{"compound": "tetragonal P4mm PbTiO3(001) ferroelectric capacitor with Pt(001) electrodes under short-circuit boundary conditions", "system": "N = 17 cation planes, TiO2-terminated, fcc Pt with the film's in-plane lattice constant, sharp-interface single-domain model, Al on all terminal cation sites of the top interface, upward polarization, plane numbering starting at the bottom interface", "method": "r2SCAN+rVV10", "remark": "not checked against measurements", "DOS(E_F) of cation plane 1 [per eV per cation]": 0.053, "DOS(E_F) of cation plane 2 [per eV per cation]": 0.0034, "DOS(E_F) of cation plane 3 [per eV per cation]": 0.0016, "DOS(E_F) of cation plane 4 [per eV per cation]": 8.2e-05, "DOS(E_F) of cation plane 5 [per eV per cation]": 5.2e-05, "DOS(E_F) of cation plane 6 [per eV per cation]": 3.2e-06}
{"compound": "clean (10-10) surface of GaN", "system": "surface N atom (bonded to 3 Ga, and to Al of the adsorbate; 0.1 Å above the adsorbate-free surface's top heavy atom) beside intact adsorbed AlEt3, 1.01 nm⁻² coverage", "method": "r2SCAN+rVV10", "remark": "at best metastable, as a reacted form is lower", "smallest bonded N–Ga distance [Å]": 1.88, "largest bond length d(N–Ga) [Å]": 1.98, "surface–adsorbate N–Al bond length [Å]": 1.90}
{"compound": "I abstraction from adsorbed SiIOC(CH3)(CHC(CH3)(O)) to give adsorbed SiOC(CH3)(CHC(CH3)(O)) and adsorbed I on the Sc/Si-terminated ScSi(010) surface (axes c < a < b)", "method": "r2SCAN+rVV10//rev-vdW-DF2", "remark": "not checked against measurements", "energy of reaction with all species adsorbed separately [eV]": -1.00}
{"compound": "reaction Al(CH3)2ClI* → Al(CH3)2Cl* + I* on Al-terminated D023-ZrAl3(110)", "method": "RPBE//rev-vdW-DF2", "remark": "the saddle is mainly another motion than the bond's breaking", "barrier height from the adsorbed reactant to the transition state [eV]": 0.57}
{"compound": "uncovered (110) face of molybdenum", "system": "N atom (bonded to 2 C and Mo, and to Mo of the surface; one of 3 alike) of intact adsorbed Mo(NMe2)4, 0.89 nm⁻² coverage", "method": "RPBE ΔSCF on r2SCAN+rVV10 geometries", "remark": "not checked against measurements; partly dissociated, with a bond stretched by over 18%", "core-level N 1s binding-energy shift (relative to N bonded to 2 C and Mo in gaseous Mo(NMe2)4, after adding the adsorbate-free surface's work function) [eV]": -0.09}
{"compound": "4H-SiC", "space_group": "P63mc", "system": "F–Ga complex (F(C)–Ga(Si)), 4H polytype, charge state +2, Si site: 4 C neighbours at 1.89–1.90 Å, C site: 4 Si neighbours at 1.89 Å", "method": "r2SCAN meta-GGA", "QTAIM charge of a single C atom 4.0 Å away from the defect centre [e]": -2.77}
{"compound": "zinc-blende GaAs", "space_group": "F-43m", "system": "Sb on Ga's site, charge +1, 1 unpaired electron", "method": "PBEsol (partly with r2SCAN force constants) + T-matrix", "remark": "not checked against measurements; the defect's scattering is probably a little low; a charged defect's resonance can depend on the cell's size; leaves out scattering by the defect's spin or reorientation; from a small supercell, whose images affect the defect strongly", "lowest-lying phonon scattering resonance frequency, phase-shift derived, sharp or broad [THz]": 1.4}
{"compound": "rutile SnO2", "system": "Zn substitutional on Sn (Zn(Sn)), M_tot = 3 μ_B at q = +1, M_tot = 2 μ_B at q = 0", "method": "r2SCAN meta-GGA", "remark": "the same atoms are lower as another defect; one charge would lose its carrier to a band; this method missed its lab check", "ε(0/1+) − E_v [eV]": -0.19, "E_c − ε(0/1+) [eV]": 1.97}
{"compound": "the aqueous cleavage of the Ga-N bond of Ga(OH)F(H2O)-NHGa(OH)2(H2O) (a cluster model of GaN) by F⁻", "system": "3 further explicit waters, etchant at 1 mol/L, a path on which the metal first binds the new group", "method": "LC-ωPBE-D3(BJ)/SMD//B3LYP-D4", "remark": "this method missed its lab check; includes the metal's uptake of water; the metal may hold too few waters; forms with a further bridge, which can be much lower, were left out", "free energy of the pre-reaction complex with respect to the isolated reactants at 25 °C [kJ/mol]": 14.3, "G_rel of the 1st TS (forming Ga–F bond, 25 °C, zero at separated reactants) [kJ/mol]": 30.1, "free energy at 25 °C of the intermediate with the bond unbroken and a new non-aqua ligand on the metal centre, relative to the isolated reactants [kJ/mol]": 1.7, "ΔG of TS2 vs. separated reactants (Ga–N cleavage, 25 °C) [kJ/mol]": 56.4, "G(product complex) − G(separated reactants) at 25 °C [kJ/mol]": -17.1}
{"compound": "reaction Rh(EtCp)(chd)* → Rh(EtCp)* + chd* on Rh(111) precovered with 7.6 O per nm²", "system": "1.57 nm² cell, chd: 1,3-cyclohexadiene", "method": "r2SCAN+rVV10//rev-vdW-DF2", "remark": "the same calculation in rev-vdW-DF2 missed its lab check on clean surfaces' barriers; the layer has a lower arrangement that the search missed; counts from the reactant's rearranged layer; the top may be too high, as its layer is in a higher form than the reactant's; the search may have missed a lower arrangement of the layer; DFT didn't follow the whole path; the slab's lower magnetic state isn't used; it binds differently on the clean surface", "change in transition-state energy from the clean surface, with both energies relative to the gas [eV]": -0.92}
{"compound": "gaseous Cu(acac)(N2)", "system": "name: (acetylacetonato)(dinitrogen)copper", "method": "G0W0@ωB97X-D3(BJ)//ωB97X-D3(BJ)", "remark": "not checked against measurements", "negative of the energy of occupied level 25 relative to vacuum, counted from the highest, degenerate levels grouped [eV]": 31.0, "negative of the energy of occupied level 26 relative to vacuum, counted from the highest, degenerate levels grouped [eV]": 35.6}
{"compound": "In-Ga-Zn oxide (amorphous, 2:1:3 metal atomic ratio)", "system": "O atom (neighbours Ga at 1.81 Å (which has 3 O), Ga at 1.88 Å (5 O), In at 2.12 Å (5 O); 2.1 Å from the defect) at an O vacancy with one H 3.6 Å away (charge -1; as H on metal; the missing O was bonded to 1 In, 2 Ga and 1 Zn; the metals nearest to the vacant site are Ga at 1.3 Å, In at 1.7 Å, Zn at 2.7 Å, Ga at 3.1 Å and Zn at 3.3 Å)", "method": "r2SCAN meta-GGA", "remark": "such values missed their lab check; a learned potential made the glass; metals trap two of the electrons, and in HSE06 such forms are almost never as stable as charge +1", "¹⁷O quadrupolar coupling constant C_Q [MHz]": 5.05, "quadrupole asymmetry parameter η": 0.28}
{"compound": "M-phase (P21/c) Hf0.5Zr0.5O2 (-111) film with 6 layers of metal ions and vacuum on both sides", "system": "Hf and Zr in alternate planes, with 2 H2O taken up on each face, doped with 2 N for O and 1 O vacancy per 44 Å² cell, dopants in the second cation layer at the face with the higher vacuum level before doping", "method": "one-shot HSE06 on r2SCAN+rVV10 orbitals and geometries", "remark": "not checked against measurements", "E_sol (NH3 in, H2O out) [eV per N]": 2.961}
{"compound": "In-Ga-Zn oxide (amorphous, 1:3:2 metal atomic ratio)", "system": "Ga atom (bonded to 4 O at 1.81 to 1.88 Å) (the 2nd highest in coupling of 3 such), sample 6, generated by quenching, no defect introduced", "method": "LAK on r2SCAN geometries", "remark": "such values missed their lab check; a learned potential made the glass", "C_Q (e²qQ/h) of ⁷¹Ga [MHz]": 15.3}
{"compound": "S diffusion along the coincidence interface of Rh(111) with Al-terminated α-Al2O3(0001)", "system": "coincidence-site match of 3:1 surface cells, θ = 30°, Al2O3 strain -2.2%, -2.2%", "method": "r2SCAN meta-GGA", "remark": "this method missed its lab check; an idealized interface; the cell's two interfaces act on each other across the thin layer", "S_Rh–V_Rh pair migration barrier along [-101] [eV]": 1.11, "S_Rh–V_Rh pair migration barrier along [1-21] [eV]": 1.11, "S interstitial/interstitialcy migration energy, [-101] direction [eV]": 0.85, "S interstitial/interstitialcy migration energy, [1-21] direction [eV]": 0.85}
{"compound": "nickel at the coincidence-lattice interface between Mo(110) and bcc Ta(110)", "system": "replacing molybdenum 1.3 Å away from the interface, one solute atom every 0.63 nm², tantalum strained 1.1% and 1.1% to fit a 9:8 ratio of surface cells at 19.5° rotation", "method": "r2SCAN meta-GGA", "remark": "not checked against measurements; an idealized interface, with no sites tried inside the Ta; an atom of the conductor has entered the other material", "segregation energy relative to a substitutional site in bulk Mo (negative = favorable segregation) [eV]": 0.09}
{"compound": "AlCl2F(a) → AlCl2(a) + F(a) on the Al-terminated (100) face of NiAl", "method": "RPBE//rev-vdW-DF2", "barrier height from the adsorbed reactant to the transition state [eV]": 0.41, "E_TS − E(gas-phase reactant) [eV]": -1.57}
{"compound": "NH2/H-terminated AlN(10-10), with one NH2 per surface Al and one H per surface N", "system": "reaction N-AlMe(OiPr)* + N2H4 → N-Al(OiPr)(NHNH2)* + CH4 (co-reactant's ligand exchange; following N-H* + AlMe2(OiPr) → N-AlMe(OiPr)* + CH4; the grafted Al is bonded to one N and one NH2 of the surface), periodic surface cell, 0.93 nm²", "method": "ωB97M-V//r2SCAN+rVV10", "remark": "r2SCAN+rVV10 missed its lab check on barriers; a higher saddle may lie on the way; a lower path may exist", "activation energy from the adsorbed state [eV]": 1.84, "transition state energy with respect to the isolated reactants [eV]": 1.28, "barrier for the back reaction of the adsorbed products [eV]": 1.96, "overall kinetic barrier for reaction and desorption (largest cumulative climb between any state and a later one) [eV]": 1.84}
{"compound": "N_O-H complex near the a-Al2O3/a-InGaZnO4 interface", "system": "depth in a-InGaZnO4 = 6.6 Å, relative to interface 2", "method": "HISS", "remark": "one site in one model; includes a wider rearrangement of the stack; the passivant doesn't stay bonded at the defect; not checked against measurements", "binding energy of H relative to a free H atom (positive if bound), Fermi level at the CBM of amorphous InGaZnO4 [eV]": 3.01}
{"compound": "a-ZrSiO4", "system": "reaction Si-O + H2 → Si-H + H-O of one molecule with one Si-O bond, one representative site: d(Si–O) = 1.65 Å, attacked Si neighbors 4 O, leaving O neighbors 1 Si + 2 Zr, ∠Si–O–X = 98°, 139° from this bond", "method": "PBE0-D3(BJ) on r2SCAN+rVV10 geometries", "remark": "barely checked against measurements; a learned potential made the glass; probably about 0.2 eV too low, to judge by coupled cluster on molecules; the search is unsure in glasses with a metal; includes the molecule's move from another atom, where it may react more easily; the attacked bond doesn't fully break", "reaction barrier measured from the molecule's most stable state beside the bond [eV]": 2.42}
{"compound": "bond cleavage in SiH2I2* forming SiH2I* + I* on Si-terminated tetragonal MoSi2(112) after preadsorption of 5.6 I atoms nm⁻²", "system": "cell cross-section 1.24 nm^2", "method": "harmonic transition-state theory on r2SCAN+rVV10//rev-vdW-DF2", "remark": "the same calculation in rev-vdW-DF2 missed its lab check on clean surfaces' barriers; the surface itself rearranges; the layer rearranges into a higher form than its reference, and a lower one may exist; an adsorbed state may be short-lived; the barrier may be far too high, as the path may not begin at the reactant's lowest pose; the search may have missed a lower arrangement of the layer", "common logarithm of the rate constant of the back reaction in s⁻¹ per site, at 300 °C and unit coverages": 4.3}
{"compound": "loss of one H atom from adsorbed NH3 to the Ir(111) surface, leaving NH2* and H*, at a CH2CHCH2 precoverage of 2.9 per nm²", "system": "cell cross-section 1.03 nm^2", "method": "harmonic transition-state theory on optB88-vdW//rev-vdW-DF2", "remark": "the same calculation in rev-vdW-DF2 missed its lab check on clean surfaces' barriers", "log10 k_f(200 °C) in s⁻¹": 2.7, "log10 k_f(300 °C) in s⁻¹": 4.4, "log10 k_f(400 °C) in s⁻¹": 5.6, "common logarithm of the rate constant of the back reaction in s⁻¹ per site, at 300 °C and unit coverages": 4.5, "log10(reaction probability per collision from the gas) at 300 °C, site blocking by the layer ignored": -5.9}
{"compound": "bare Pt(111)", "system": "C atom (in CH3; bonded to 3 H, and to Pt of the surface) of the adsorbed product of the step AlMe2(OiPr) → AlMe(OiPr)* + Me*, coverage 0.94 per nm²", "method": "r2SCAN on r2SCAN+rVV10 geometries", "remark": "the program warned about the relaxation's electronic state; the product may have lower forms", "ground-state partial charge on C from Bader analysis [e]": -0.11, "final-state partial charge on C from Bader analysis, including the charge of the core hole [e]": -1.07, "gain in QTAIM electron population of the adsorbate due to the core hole (exaggerates the charge transfer)": 0.77}
{"compound": "individual In atom on the (100) surface of Fe", "method": "RPBE", "remark": "the same calculation in r2SCAN+rVV10 missed its lab check on metal adatoms", "adsorption energy referenced to the isolated gas-phase atom (negative if bound) [eV]": -2.323}